Within r²SCAN, ordered HgGe0.5Si0.5P2 in I-4 is found to have a volumetric mass density of 5.97 g/cc, an energy above the convex hull of competing phases of 4 meV atom⁻¹ and a cohesive energy (E_coh) of 2.94 eV/atom.
Within r2SCAN+rVV10, Cu16Hg8AuSi7Te24S8 in P1 is found to have a volumetric mass density of 6.49 g/cc, a cohesive energy (E_coh) of 3.21 eV/atom and a density of states at the Fermi level of 0.17 per eV per atom.
Within r²SCAN, Ni2PtSi4 in C2/m is found to have a volumetric mass density of 7.46 g/cc, an energy above the convex hull of competing phases of 18 meV atom⁻¹, a cohesive energy (E_coh) of 5.28 eV/atom and a density of states at the Fermi level of 0.26 per eV per atom.
Within r²SCAN, Hf24Si15Sb in Imm2 is found to have a volumetric mass density of 11.02 g/cc, an energy above the convex hull of competing phases of 13 meV atom⁻¹, a cohesive energy (E_coh) of 6.45 eV/atom and a density of states at the Fermi level of 0.55 per eV per atom.
MnFe5 in Amm2 was studied in r²SCAN, where its volumetric mass density equals 7.34 g/cc, its energy above the convex hull of competing phases equals 150 meV atom⁻¹, its cohesive energy (E_coh) equals 4.28 eV/atom and its density of states at the Fermi level equals 0.71 per eV per atom.
RbBi4Cu3W8O32 in P-1 was studied in r²SCAN, where its volumetric mass density equals 7.79 g/cc, its energy above the convex hull of competing phases equals 64 meV atom⁻¹ and its cohesive energy (E_coh) equals 5.59 eV/atom.
Within r2SCAN+U, TiV2O5 in C2/c is found to have a volumetric mass density of 4.54 g/cc and an energy above the convex hull of competing phases of 17 meV atom⁻¹. As measured, it has a density of 4.536 g/cm³ (berdesinskiite, from X-ray cell).
thenardite-type cadmium orthosilicate was studied in r²SCAN, where its volumetric mass density equals 6.01 g/cc, its energy above the convex hull of competing phases equals -13 meV atom⁻¹ and its cohesive energy (E_coh) equals 4.65 eV/atom.
Within rev-vdW-DF2, Ta5Se2 in I4/mmm is found to have a volumetric mass density of 13.42 g/cc, an energy above the convex hull of competing phases of 3 meV atom⁻¹ and a density of states at the Fermi level of 0.64 per eV per atom.
Within r²SCAN, TcPt8Ga7Sn8 in F-43m (without spin polarization) is found to have a volumetric mass density of 10.80 g/cc, a cohesive energy (E_coh) of 4.53 eV/atom and a density of states at the Fermi level of 0.315 per eV per atom.
Ti2GaO in P63/mmc was studied in PBEsol, where its volumetric mass density equals 6.02 g/cc, its energy above the convex hull of competing phases equals 90 meV atom⁻¹ and its density of states at the Fermi level equals 0.70 per eV per atom.
Ta2Te3 in P63/mmc (without spin polarization) was studied in r2SCAN+rVV10, where its volumetric mass density equals 9.98 g/cc, its cohesive energy (E_coh) equals 5.05 eV/atom and its density of states at the Fermi level equals 0.348 per eV per atom.
Within r²SCAN, Cu64N in Fm-3m (no spin) is found to have a volumetric mass density of 9.13 g/cc, a cohesive energy (E_coh) of 3.88 eV/atom and a density of states at the Fermi level of 0.222 per eV per atom.
La4O4Se3 in Amm2 was studied in r²SCAN, where its volumetric mass density equals 6.11 g/cc, its energy above the convex hull of competing phases equals -37 meV atom⁻¹ and its cohesive energy (E_coh) equals 6.28 eV/atom. In the lab, La4O4Se3 (Amm2) shows a density of 6.1 g/cm³ (single crystal, X-ray diffraction).
Sc2Zr3N4 in R-3m (no spin) was studied in r²SCAN, where its volumetric mass density equals 5.90 g/cc, its cohesive energy (E_coh) equals 6.74 eV/atom and its density of states at the Fermi level equals 0.464 per eV per atom.
Within r2SCAN+rVV10, Mg7TeBr12 in R-3 is found to have a volumetric mass density of 3.89 g/cc, an energy above the convex hull of competing phases of 56 meV atom⁻¹ and a cohesive energy (E_coh) of 3.24 eV/atom.
Na7Sr8Mn8CuH48 in Imm2 was studied in HSE06, where its volumetric mass density equals 2.88 g/cc and its energy above the convex hull of competing phases equals 27 meV atom⁻¹.
Within r²SCAN, CrB-type calcium monosilicide is found to have a volumetric mass density of 2.39 g/cc, an energy above the convex hull of competing phases of -62 meV atom⁻¹, a cohesive energy (E_coh) of 3.98 eV/atom and a density of states at the Fermi level of 0.37 per eV per atom. When it is measured, the density is 2.386 g/cm³ (X-ray).
Within HSEsol, CuNi7S16 in P-1 is found to have a volumetric mass density of 4.50 g/cc and an energy above the convex hull of competing phases of 11 meV atom⁻¹.
Ho2CoGa8 in P4/mmm was studied in r²SCAN, where its volumetric mass density equals 8.20 g/cc, its energy above the convex hull of competing phases equals 10 meV atom⁻¹ and its density of states at the Fermi level equals 0.32 per eV per atom.
Ca3Ga2P4 in C2/c was studied in r²SCAN, where its volumetric mass density equals 3.18 g/cc, its energy above the convex hull of competing phases equals -3 meV atom⁻¹ and its cohesive energy (E_coh) equals 3.88 eV/atom. Experiment gives Ca3Ga2P4 (C2/c) a density of 3.174 g/cm³ (monoclinic, single crystal, 200 K, X-ray density).
Within r²SCAN, DyTiSi in P4/nmm is found to have a volumetric mass density of 6.43 g/cc, an energy above the convex hull of competing phases of -34 meV atom⁻¹ and a density of states at the Fermi level of 0.41 per eV per atom.
Within r2SCAN+U, ZnFeGe2O6 in C2/c is found to have a volumetric mass density of 5.32 g/cc and an energy above the convex hull of competing phases of 26 meV atom⁻¹.
Within r2SCAN+rVV10, NiRhAs6 in C2/m is found to have a volumetric mass density of 6.86 g/cc, an energy above the convex hull of competing phases of 32 meV atom⁻¹, a cohesive energy (E_coh) of 3.97 eV/atom and a density of states at the Fermi level of 0.38 per eV per atom.
NiGa31Sb24As8 in Cm was studied in r2SCAN+rVV10, where its volumetric mass density equals 5.58 g/cc, its energy above the convex hull of competing phases equals 38 meV atom⁻¹, its cohesive energy (E_coh) equals 3.21 eV/atom and its density of states at the Fermi level equals 0.11 per eV per atom.
copper (Cu) in Fm-3m was studied in r²SCAN, where its volumetric mass density equals 9.23 g/cc, its cohesive energy (E_coh) equals 3.89 eV/atom and its density of states at the Fermi level equals 0.285 per eV per atom. Experiment gives it a density of 8900 kg/m³ (300 K) and a cohesive energy of 3.5 eV per atom (approximate value).
La2PdGa7 in P4mm was studied in r²SCAN, where its volumetric mass density equals 7.19 g/cc, its energy above the convex hull of competing phases equals -3 meV atom⁻¹, its cohesive energy (E_coh) equals 3.89 eV/atom and its density of states at the Fermi level equals 0.27 per eV per atom.
Within PBEsol, Th2Tl in I4/mcm is found to have a volumetric mass density of 12.39 g/cc, an energy above the convex hull of competing phases of 30 meV atom⁻¹ and a density of states at the Fermi level of 0.91 per eV per atom.
Within r2SCAN+U, SrMn2F6 in P-31m is found to have a volumetric mass density of 3.76 g/cc and an energy above the convex hull of competing phases of 37 meV atom⁻¹.
ordered Mg0.5Zn0.5Se in Pmn21 was studied in r2SCAN+rVV10, where its volumetric mass density equals 4.25 g/cc, its energy above the convex hull of competing phases equals 25 meV atom⁻¹ and its cohesive energy (E_coh) equals 3.35 eV/atom.
AgHg2GaSe4 in I-42m was studied in r²SCAN, where its volumetric mass density equals 6.84 g/cc, its energy above the convex hull of competing phases equals 5 meV atom⁻¹, its cohesive energy (E_coh) equals 2.49 eV/atom and its density of states at the Fermi level equals 0.00 per eV per atom.
LiRh2As in Fm-3m was studied in r²SCAN, where its volumetric mass density equals 9.41 g/cc, its energy above the convex hull of competing phases equals -36 meV atom⁻¹, its cohesive energy (E_coh) equals 4.40 eV/atom and its density of states at the Fermi level equals 0.35 per eV per atom.